Simulation summary

According to r2SCAN ΔSCF on r2SCAN+rVV10 geometries, a Si atom (bonded to 2 F, and to O and Hf of the surface) of intact adsorbed SiF2 on hydroxyl-covered monoclinic HfO2(-111) with OH densities of 2.3 nm⁻² (terminal) and 2.3 nm⁻² (bridging) (at a coverage of 0.76/nm²) (remark: its lab check passed, but had no case like this) has a Si 2p3/2 core ionization energy (relative to the vacuum level of the surface with no adsorbate, calibrated using one experimental peak) of 107.13 eV.